lanthanum palladium antimonide (LaPdSb2) (space group P4/nmm, #129) / r²SCAN / unscreened plasma frequency ω_p from the r²SCAN functional: 3.71 eV / ρ(300 K) for 8 nm × 8 nm wire from r2SCAN: 94.5 μΩ cm / Ziman resistivity ρ_e-ph at T = 77 K (r²SCAN): 24.22 μΩ cm / r2SCAN relative temperature coefficient of the electron-phonon resistivity, d(ln ρ)/dT, at 300 K: 0.34 % per K / electron transport lifetime τ_tr at 300 K (Drude model, r2SCAN): 3.4 fs / maximum-to-minimum directional resistivity ratio: 5.77
Mg-Rh-Pb compound Mg3Rh3Pb (space group R-3m, #166) / r²SCAN / unscreened plasma frequency ω_p from the r²SCAN functional: 3.55 eV / ρ(300 K) for 8 nm × 8 nm wire from r2SCAN: 27.8 μΩ cm / Ziman resistivity ρ_e-ph at T = 77 K (r²SCAN): 1.44 μΩ cm / r2SCAN relative temperature coefficient of the electron-phonon resistivity, d(ln ρ)/dT, at 300 K: 0.361 % per K / electron transport lifetime τ_tr at 300 K (Drude model, r2SCAN): 44.1 fs / ratio of the largest to the smallest principal resistivity calculated with r2SCAN: 1.42
CeIr (space group Cmcm) / r²SCAN / unscreened plasma frequency ω_p from the r²SCAN functional: 3.87 eV / ρ(300 K) for 8 nm × 8 nm wire from r2SCAN: 24.7 μΩ cm / Ziman resistivity ρ_e-ph at T = 77 K (r²SCAN): 3.57 μΩ cm / r2SCAN relative temperature coefficient of the electron-phonon resistivity, d(ln ρ)/dT, at 300 K: 0.34 % per K / electron transport lifetime τ_tr at 300 K (Drude model, r2SCAN): 19.2 fs / maximum-to-minimum directional resistivity ratio: 1.49
Li-La-Sn compound LiLa2Sn4 (space group Amm2, #38) / r²SCAN / unscreened plasma frequency ω_p from the r²SCAN functional: 3.43 eV / ρ(300 K) for 8 nm × 8 nm wire from r2SCAN: 49.9 μΩ cm / Ziman resistivity ρ_e-ph at T = 77 K (r²SCAN): 7.94 μΩ cm / r2SCAN relative temperature coefficient of the electron-phonon resistivity, d(ln ρ)/dT, at 300 K: 0.345 % per K / electron transport lifetime τ_tr at 300 K (Drude model, r2SCAN): 10.9 fs / maximum-to-minimum directional resistivity ratio: 5.90
lithium palladium hydride (LiPdH2) (space group P4/mmm, #123) / r²SCAN / unscreened plasma frequency ω_p from the r²SCAN functional: 6.36 eV / ρ(300 K) for 8 nm × 8 nm wire from r2SCAN: 10.4 μΩ cm / Ziman resistivity ρ_e-ph at T = 77 K (r²SCAN): 0.33 μΩ cm / r2SCAN relative temperature coefficient of the electron-phonon resistivity, d(ln ρ)/dT, at 300 K: 0.532 % per K / electron transport lifetime τ_tr at 300 K (Drude model, r2SCAN): 17.9 fs / maximum-to-minimum directional resistivity ratio: 3.94
Ti2PdN (space group P63/mmc) / r²SCAN / unscreened plasma frequency ω_p from the r²SCAN functional: 3.98 eV / ρ(300 K) for 8 nm × 8 nm wire from r2SCAN: 41.4 μΩ cm / Ziman resistivity ρ_e-ph at T = 77 K (r²SCAN): 4.17 μΩ cm / r2SCAN relative temperature coefficient of the electron-phonon resistivity, d(ln ρ)/dT, at 300 K: 0.40 % per K / electron transport lifetime τ_tr at 300 K (Drude model, r2SCAN): 8.9 fs / maximum-to-minimum directional resistivity ratio: 1.44
Sc-Tc-Cu compound Sc2TcCu (space group P4/mmm, #123) / r²SCAN / unscreened plasma frequency ω_p from the r²SCAN functional: 4.78 eV / ρ(300 K) for 8 nm × 8 nm wire from r2SCAN: 16.7 μΩ cm / Ziman resistivity ρ_e-ph at T = 77 K (r²SCAN): 2.83 μΩ cm / r2SCAN relative temperature coefficient of the electron-phonon resistivity, d(ln ρ)/dT, at 300 K: 0.362 % per K / electron transport lifetime τ_tr at 300 K (Drude model, r2SCAN): 11.9 fs / ratio of the largest to the smallest principal resistivity calculated with r2SCAN: 2.45
lithium copper arsenide (Li2CuAs) (space group P6_3/mmc, #194) / r²SCAN / unscreened plasma frequency ω_p from the r²SCAN functional: 2.14 eV / Ziman resistivity ρ_e-ph at T = 77 K (r²SCAN): 5.47 μΩ cm / r2SCAN relative temperature coefficient of the electron-phonon resistivity, d(ln ρ)/dT, at 300 K: 0.382 % per K / electron transport lifetime τ_tr at 300 K (Drude model, r2SCAN): 27.8 fs / maximum-to-minimum directional resistivity ratio: 3.45 / minimum eigenvalue of the electron-phonon resistivity tensor ρ_e-ph at 300 K: 29.23 μΩ cm
ThSbTe (space group P4/nmm, #129) / r²SCAN / unscreened plasma frequency ω_p from the r²SCAN functional: 4.14 eV / ρ(300 K) for 8 nm × 8 nm wire from r2SCAN: 41.4 μΩ cm / Ziman resistivity ρ_e-ph at T = 77 K (r²SCAN): 6.18 μΩ cm / r2SCAN relative temperature coefficient of the electron-phonon resistivity, d(ln ρ)/dT, at 300 K: 0.35 % per K / electron transport lifetime τ_tr at 300 K (Drude model, r2SCAN): 9.4 fs / maximum-to-minimum directional resistivity ratio: 19.78
Ca-W-Al compound CaW2Al4 (space group I4/mmm, #139) / r²SCAN / unscreened plasma frequency ω_p from the r²SCAN functional: 4.14 eV / ρ(300 K) for 8 nm × 8 nm wire from r2SCAN: 31.9 μΩ cm / Ziman resistivity ρ_e-ph at T = 77 K (r²SCAN): 2.39 μΩ cm / phonon-limited temperature coefficient of resistivity α (300 K): 0.39 % per K / electron transport lifetime τ_tr at 300 K (Drude model, r2SCAN): 14.8 fs / ratio of the largest to the smallest principal resistivity calculated with r2SCAN: 1.6
Yb-Cu-Bi compound YbCuBi (space group P6_3mc, #186) / r²SCAN / unscreened plasma frequency ω_p from the r²SCAN functional: 1.78 eV / ρ(300 K) for 8 nm × 8 nm wire from r2SCAN: 77.6 μΩ cm / ρ_ph(77 K) from Ziman's resistivity formula: 7.02 μΩ cm / r2SCAN relative temperature coefficient of the electron-phonon resistivity, d(ln ρ)/dT, at 300 K: 0.341 % per K / electron transport lifetime τ_tr at 300 K (Drude model, r2SCAN): 48.1 fs / ratio of the largest to the smallest principal resistivity calculated with r2SCAN: 2.2
Y-Pd-In compound YPd2In (space group Fm-3m, #225) / r²SCAN / unscreened plasma frequency ω_p from the r²SCAN functional: 5.91 eV / ρ(300 K) for 8 nm × 8 nm wire from r2SCAN: 32.2 μΩ cm / Ziman resistivity ρ_e-ph at T = 77 K (r²SCAN): 4.99 μΩ cm / r2SCAN relative temperature coefficient of the electron-phonon resistivity, d(ln ρ)/dT, at 300 K: 0.34 % per K / electron transport lifetime τ_tr at 300 K (Drude model, r2SCAN): 6.3 fs / ratio of the largest to the smallest principal resistivity calculated with r2SCAN: 1
lithium osmium silicide (Li2OsSi) (space group F-43m, #216) / r²SCAN / unscreened plasma frequency ω_p from the r²SCAN functional: 6.22 eV / ρ(300 K) for 8 nm × 8 nm wire from r2SCAN: 24.6 μΩ cm / Ziman resistivity ρ_e-ph at T = 77 K (r²SCAN): 1.60 μΩ cm / phonon-limited temperature coefficient of resistivity α (300 K): 0.387 % per K / electron transport lifetime τ_tr at 300 K (Drude model, r2SCAN): 12.2 fs / ratio of the largest to the smallest principal resistivity calculated with r2SCAN: 1
samarium platinum boride (SmPt3B) (space group P4mm, #99) / r²SCAN / unscreened plasma frequency ω_p from the r²SCAN functional: 3.92 eV / ρ(300 K) for 8 nm × 8 nm wire from r2SCAN: 36.3 μΩ cm / Ziman resistivity ρ_e-ph at T = 77 K (r²SCAN): 1.52 μΩ cm / phonon-limited temperature coefficient of resistivity α (300 K): 0.379 % per K / electron transport lifetime τ_tr at 300 K (Drude model, r2SCAN): 36.7 fs / ratio of the largest to the smallest principal resistivity calculated with r2SCAN: 1.2
NaCl-type LaSe / r²SCAN / unscreened plasma frequency ω_p from the r²SCAN functional: 5.47 eV / ρ(300 K) for 8 nm × 8 nm wire from r2SCAN: 34.6 μΩ cm / Ziman resistivity ρ_e-ph at T = 77 K (r²SCAN): 4.45 μΩ cm / r2SCAN relative temperature coefficient of the electron-phonon resistivity, d(ln ρ)/dT, at 300 K: 0.35 % per K / electron transport lifetime τ_tr at 300 K (Drude model, r2SCAN): 7.4 fs / ratio of the largest to the smallest principal resistivity calculated with r2SCAN: 1
lithium nickel silicide (Li2NiSi) (space group P4/nmm, #129) / r²SCAN / unscreened plasma frequency ω_p from the r²SCAN functional: 5.54 eV / ρ(300 K) for 8 nm × 8 nm wire from r2SCAN: 22.5 μΩ cm / Ziman resistivity ρ_e-ph at T = 77 K (r²SCAN): 2.17 μΩ cm / r2SCAN relative temperature coefficient of the electron-phonon resistivity, d(ln ρ)/dT, at 300 K: 0.39 % per K / electron transport lifetime τ_tr at 300 K (Drude model, r2SCAN): 9.8 fs / ratio of the largest to the smallest principal resistivity calculated with r2SCAN: 1.68